Simulation summary

zincblende AlN with 33.3% Er cation substitution, stress-free, Al32Er16N48 SQS supercell, one configuration by r2SCAN+rVV10 -> cell volume normalised by the number of cation sites 24.87 Å^3
amorphous InGaZnO4 quenched at 270 K/ps, Ga atom (bonded to 5 O; 3.90 Å from the defect) at interstitial H (charge +1; as a hydroxyl; nearest metals Zn at 2.2 Å, Ga at 2.4 Å, Zn at 2.6 Å, Zn at 2.7 Å and In at 2.7 Å) by r2SCAN (remark: not checked against measurements; a learned potential made the glass; without the cell's charged background, about 0.2 eV higher per unit of positive charge; with the core hole its sign may differ) -> Ga 1s binding energy shift in the initial-state approximation, relative to the Ga mean in the pristine film 0.32 eV, Ga 1s binding energy shift in the initial-state approximation, relative to the same atom without the defect -0.06 eV
LiF(100), reaction Li* + F* + Hhfac(g) → Li(hfac)* + HF(g) at a top Li atom (originally bonded to 5 F), 1.18 nm² surface cell by ωB97M-V//r2SCAN+rVV10 (remark: not checked against measurements) -> ligand uptake energy (negative = exothermic) 0.61 eV
reaction Cl2 + Si(OH)(SiH3)3 → SiCl(OH)(SiH3)2 + SiH3Cl in aqueous solution, 1 M undissociated species in pure water, implicit solvent only by ωB97M-V/C-PCM//B3LYP-D4 (remark: checked against only a few measurements) -> Gibbs free energy change for the reaction at 25 °C -375.5 kJ/mol
OH⁻-induced splitting of the Si–N bond of the water-solvated silicon nitride cluster Si(NHSiH3)F2-NHSiH3, 3 added explicit waters, c(etchant) = 1 mol/L, associative path instead of the lowest path located by LC-ωPBE-D3(BJ)/SMD//B3LYP-D4 (remark: this method missed its lab check; ωB97M-V's Si-N barriers are far below those from measured etch rates) -> ΔG‡ at 25 °C (maximum rise in G from the reactants or any prior minimum) 54.8 kJ/mol
HfO2 (hafnium oxide) in Pca2_1, Er on the Hf site by r2SCAN with HSE06 band edges + a polaron self-interaction correction (remark: a charge may not be stable; the host's gap may be too narrow; the carriers probably lie mostly on the host's atoms; this method missed its lab check; 4f levels left out) -> transition level ε(0/−) measured from the VBM 0.81 eV, transition level ε(0/−) measured down from the CBM 5.28 eV
B at the Σ17 (530)[001] symmetric tilt grain boundary in bcc Mo, 1.15 solute atoms per nm² by RPBE (remark: the same calculation in r2SCAN missed its lab check) -> segregation energy at the most stable site, relative to the most stable site in bulk Mo (negative = bound) -2.95 eV
MnP-type NiSi with Mg substituted on Si sites at the (110) twin boundary, Γ = 1/0.68 atoms/nm² by PBEsol (remark: not checked against measurements; the fracture surfaces are metastable) -> Rice-Wang strengthening energy per solute atom (positive = strengthening, negative = embrittling), solute in its most stable site on either fracture surface -0.64 eV
amorphous In-Ga-Zn oxide (In:Ga:Zn = 2:2:1), Ga atom (bonded to 5 O; 3.49 Å from the defect) at interstitial H (charge -1; as H on metal; nearest metals In at 1.8 Å, In at 1.9 Å, Ga at 2.7 Å, Ga at 3.2 Å and In at 3.4 Å) by r2SCAN (remark: not checked against measurements; a learned potential made the glass; usually not the lowest form at this charge; without the cell's charged background, about 0.2 eV higher per unit of positive charge; with the core hole its sign may differ) -> Ga 1s binding energy shift in the initial-state approximation, relative to the Ga mean in the pristine film -0.19 eV, Ga 1s binding energy shift in the initial-state approximation, relative to the same atom without the defect -0.09 eV
ring-opening step cyclo[CCCHCHCH]* → CHCHCHCC* on the Si-terminated NbSi2(10-12) surface by harmonic transition-state theory on optB88-vdW//rev-vdW-DF2 (remark: the same calculation in rev-vdW-DF2 missed its lab check on barriers) -> log10 kb(300 °C) in s⁻¹, backward reaction -1.9
tetragonal perovskite barium titanate, N on the O site, Wyckoff position 2c, coordinated by 2 Ti at an average distance of 1.99 Å by r2SCAN with HSE06 band edges (remark: the perfect host is probably unstable at 0 K; a charge may not be stable; the host's gap is unsure; this method missed its lab check) -> transition level ε(4+/3+) measured from the VBM 1.06 eV, transition level ε(4+/3+) measured down from the CBM 2.24 eV, transition level ε(3+/2+) measured from the VBM 1.18 eV, transition level ε(3+/2+) measured down from the CBM 2.13 eV
amorphous InGaO_x (In/Ga = 1/2), O atom (bonded to 3 Ga; 2.85 Å from the defect) at an O vacancy (charge 0; the missing O was bonded to 4 Ga; nearest metals Ga at 1.8 Å, Ga at 2.1 Å, Ga at 2.3 Å, Ga at 2.3 Å and Ga at 3.2 Å) by HSE06 on r2SCAN geometries (remark: such values missed their lab check; a learned potential made the glass) -> ¹⁷O NMR quadrupolar coupling parameter C_Q 7.14 MHz
the gas-phase dissociative electron attachment e⁻ + BMe3(NMe3) → BMe2(NMe3) + CH3⁻ by ωB97M-V//ωB97X-D3(BJ) (remark: not checked against measurements) -> thermochemical threshold Eth(0 K) 4.09 eV
Sn-doped CaTiO3 perovskite (3 Sn replacing Ti per 8 f.u.), stress-free P1 structure, one SQS configuration, axes of the pseudocubic cell with a ≤ b ≤ c by LDA (remark: not checked against measurements) -> a-axis length 3.808 Å, cell parameter along the b axis 3.827 Å, lattice constant c 3.833 Å, formula unit volume Vfu 55.84 Å^3, average bond angle at the anions bridging octahedra 149.8 deg, maximum deviation from 90° of the angles between lattice vectors 1.6 deg
α-cristobalite SiO2(101) with 4.9 Q³ silanols/nm², C atom (in C12H31AlN3; bonded to 3 H and C; 1.6 Å above the adsorbate-free surface's top heavy atom; one of 3 alike) of reacted Al(NEt2)3 (turned into C12H31AlN3 (with H from the slab, on O)), adsorbed at a surface density of 0.61 × 10¹⁴ per cm² by PBEsol ΔSCF on r2SCAN+rVV10 geometries (remark: not checked against measurements; other products may be lower) -> core-level C 1s binding-energy shift (relative to C bonded to 3 H and C in gaseous Al(NEt2)3) -0.11 eV
Si3Ge in the P-4m2 structure with 0.694% substitution of Si by Sb (2.5×10²⁰ cm⁻³), ordered alloy, periodic array of neutral dopants, site beside 2 Si and 2 Ge, at the undoped r2SCAN lattice, site symmetry mm2, no spin-orbit coupling by TASK on r2SCAN geometries (remark: not checked against measurements; another form is close in energy, and other methods may prefer it) -> free-electron-to-donor ratio n/ND 1